{"formula": "bare ruthenium(0001)", "case": "reaction Ru(tmm)(CO)3 → Ru(tmm)(CO)2* + CO* (Ru(tmm)(CO)3 = tricarbonyl(trimethylenemethane)ruthenium) at a full inhibitor layer of acetic acid (bound by AcOH → C2H3O2* + ½ H2; 7.6 per nm²), less one molecule per cell,, cell footprint 1.57 nm²", "xc": "rev-vdW-DF2//r²SCAN+rVV10", "remark": "not checked against measurements; from a constrained structure, not a true saddle; the inhibitors move aside, over an unknown barrier", "transition-state energy relative to the separated reactants [eV]": 2.81, "surface reaction barrier starting from the adsorbed state [eV]": 3.13, "transition-state energy difference between the inhibited and uninhibited surfaces (inhibited − uninhibited, each at its best site) [eV]": 6.15}
{"formula": "amorphous Al2O3 with 7.2 OH/nm²", "case": "reaction O-H* + HfCl4 → O-HfCl3* + HCl at a full inhibitor layer of ethanol (bound by EtOH + OH* → C2H5O* + H2O; 5.4 per nm²), cell footprint 1.11 nm²", "xc": "HSE06-D3(BJ)//r²SCAN+rVV10", "remark": "not checked against measurements; one patch of a glass that a learned potential made; the slab has a lower form", "transition-state energy relative to the separated reactants [eV]": 0.03, "surface reaction barrier starting from the adsorbed state [eV]": 1.05, "transition-state energy difference between the inhibited and uninhibited surfaces (inhibited − uninhibited, each at its best site) [eV]": 1.91, "final-state energy with products adsorbed, relative to reactants at infinite separation [eV]": -0.03, "reaction energy between isolated reactants and isolated products [eV]": -0.10}
{"formula": "amorphous SiO2 with 4.1 OH/nm²", "case": "reaction O-H* + Ta(NMe2)5 → O-Ta(NMe2)4* + HNMe2 (Ta(NMe2)5 = pentakis(dimethylamido)tantalum) at a full inhibitor layer of acetic acid (bound by AcOH + OH* → C2H3O2* + H2O; 3.4 per nm²), less one molecule per cell,, cell footprint 1.45 nm²", "xc": "HSE06-D3(BJ)//r²SCAN+rVV10", "remark": "not checked against measurements; from a constrained structure, not a true saddle; one patch of a glass that a learned potential made; the slab has a lower form", "transition-state energy relative to the separated reactants [eV]": -0.40, "surface reaction barrier starting from the adsorbed state [eV]": 0.49, "transition-state energy difference between the inhibited and uninhibited surfaces (inhibited − uninhibited, each at its best site) [eV]": 0.84}
{"formula": "amorphous TiO2 with 4.1 OH/nm²", "case": "reaction O-H* + Ru(tmm)(CO)3 → O-Ru(CO)3(tmm·H)* (Ru(tmm)(CO)3 = tricarbonyl(trimethylenemethane)ruthenium) at a full inhibitor layer of acetylacetone (enol) (bound by Hacac + OH* → C5H7O2* + H2O; 2.0 per nm²), less one molecule per cell,, cell footprint 1.46 nm²", "xc": "optB88-vdW//r²SCAN+rVV10", "remark": "not checked against measurements; one patch of a glass that a learned potential made", "transition-state energy relative to the separated reactants [eV]": 0.15, "surface reaction barrier starting from the adsorbed state [eV]": 1.11, "transition-state energy difference between the inhibited and uninhibited surfaces (inhibited − uninhibited, each at its best site) [eV]": 0.05, "final-state energy with products adsorbed, relative to reactants at infinite separation [eV]": -0.75}